DFT results

| crystal | symmetry | method | cell volume per atom [Å³ per atom] |
|---|---|---|---|
| rhombohedral Ta3HfCa4N8 | R-3m | r²SCAN | 12.2 |
| rhombohedral VCr3Na3Se8 | R-3m | r²SCAN | 21.8 |
| orthorhombic Ca2Cs3H7 | Cmmm | r²SCAN+rVV10 | 21.0 |
| rhombohedral GaPdSrBa | R3m | r²SCAN+rVV10 | 35.6 |